Computed values

LAK ΔSCF on r2SCAN geometries predicts that an O atom (neighbours Ga at 1.89 Å (which has 4 O), Ga at 1.92 Å (4 O), In at 2.20 Å (5 O), Zn at 2.20 Å (5 O); 2.54 Å from the defect) at an O vacancy (charge +2; the missing O was bonded to 3 In and 1 Ga; nearest metals Ga at 2.2 Å, In at 2.2 Å, In at 2.3 Å, In at 2.6 Å and Ga at 3.4 Å) in amorphous InGaZnO4 (remark: not checked against measurements; a learned potential made the glass; without the cell's charged background, about 0.2 eV higher per unit of positive charge) has a ΔEB(O 1s) with respect to the pristine-film O average of 1.27 eV.
transition-state theory on rev-vdW-DF2//r2SCAN+rVV10 gives HfCl4 adsorbed on a full inhibitor layer of acetic acid (bound by AcOH + OH* → C2H3O2* + H2O; 3.4 per nm²), less one molecule per cell, on amorphous SiO2 with 4.1 OH per nm² (1.45 nm² cell, gas at 10 Pa) (remark: not checked against measurements; one patch of a glass that a learned potential made; the slab has a lower form; with estimated vibrations) a log10 of the equilibrium fractional coverage of the molecular (non-dissociated) precursor state at 250 °C, ignoring its reactions of -3.9.
rev-vdW-DF2 predicts that Mo(C6H6)2 adsorbed on C6H6-precovered Mo(110) with 1.1 C6H6 per nm² (simulation cell of 1.75 nm² in the surface plane) (remark: this method missed its lab check on clean surfaces) has a surface binding energy of the adsorbate, Eb (negative if bound) of -1.75 eV and an adsorption energy penalty vs. the clean surface (positive = weaker binding) of 0.28 eV.
r2SCAN+rVV10 predicts that the reaction Mo(C6H6)2 → Mo(C6H6)* + C6H6 at a full inhibitor layer of acetic acid (bound by AcOH + NH2* → C2H3O2* + NH3; 4.3 per nm²) on a-Si3N4 surface bearing 4.3 NH2 groups and 4.3 NH groups per nm² (lateral cell area: 1.16 nm²) (remark: not checked against measurements; a structure isn't fully relaxed; its edge-sharing tetrahedra may be unusually reactive; one patch of a glass that a learned potential made; the slab has a lower form) has a reaction energy including product desorption, relative to the separated reactants of 1.25 eV.
r2SCAN+rVV10 gives a free-standing HfO2 slab (parent phase: polar orthorhombic Pca21, orientation: (101), cation layers: 12) (bulk polarization along c, pristine surfaces) (remark: not checked against measurements; it may have no barrier to the lower form; only metastable) an interlayer spacing between cation layers 7 and 8 (numbered from the positively polarized surface) of 1.843 Å, an interlayer spacing between cation layers 8 and 9 (numbered from the positively polarized surface) of 1.828 Å, an interlayer spacing between cation layers 9 and 10 (numbered from the positively polarized surface) of 1.871 Å, an interlayer spacing between cation layers 10 and 11 (numbered from the positively polarized surface) of 1.944 Å and an interlayer spacing between cation layers 11 and 12 (numbered from the positively polarized surface) of 1.600 Å.